First-principles data

Task: estimate the rev-vdW-DF2 result for the band of the antisymmetric C-H stretch of CH3 bonded to N (the higher in wavenumber of 2 such; one mode per cell) at the reacting site after the step O-HfCl3* + MeNH2 → O-HfCl2(NHMe)* + HCl (earlier: HfCl4 binds at O-H and loses Cl as HCl) on Q³ α-cristobalite SiO2(101) surface (4.9 SiOH nm⁻²) (A_cell = 1.6 nm²) (remark: not checked against measurements; the product may have lower forms).
Answer: absolute IR intensity A per cell (E-field perpendicular to the surface) 6.7 km/mol

Task: estimate the r2SCAN with HSE06 band edges + a polaron self-interaction correction result for potassium incorporated on the magnesium sublattice in cubic magnesium zinc selenide MgZn7Se8 in F-43m, no. 216 (ordered phase of the alloy) (remark: this method missed its lab check on levels).
Answer: zero-phonon line for electron capture in charge state 0 1.53 eV, lattice relaxation energy for electron capture by the 0 charge state 0.28 eV, average phonon energy for electron capture in charge state 0 24 meV, Huang–Rhys factor (lower bound) for electron capture in the 0 charge state 11.8, classical barrier for electron capture by multiphonon emission at a center of charge 0 1.39 eV and emission linewidth at room temperature for electron capture by the 0 charge state 0.29 eV

Task: estimate the r2SCAN-D4//ωB97X-D3(BJ) result for the gas-phase ligand-transfer reaction leading from YCl3 + Al(N(CH3)2)3 to Y(N(CH3)2)Cl2 + Al(N(CH3)2)2Cl (remark: not checked against measurements).
Answer: ΔH of reaction at 298 K 23.1 kJ/mol

Task: estimate the PBEsol ΔSCF on HSE06 geometries result for a Ga atom (bonded to 5 O at 1.86 to 2.00 Å; 2.7 Å from the defect's centre; 0.8 Å into the amorphous InGaZnO4 from the interface) at an O vacancy with added S (charge +6; 2.3 Å into the amorphous InGaZnO4 from the interface) in a stack of amorphous Al2O3/amorphous InGaZnO4 heterostructure (remark: atoms' shifts narrowly missed their lab check; one small model of the interface; includes a wider rearrangement of the stack; an unsure alignment; atoms move off their sites; the passivant doesn't stay bonded at the defect).
Answer: Ga 2p BE shift vs. the same atom without the defect 1.18 eV, Ga 2p core-level shift in the initial-state approximation, with respect to the same atom in the absence of the defect 1.16 eV and final-state contribution to the Ga 2p core-level shift relative to the same atom without the defect 0.02 eV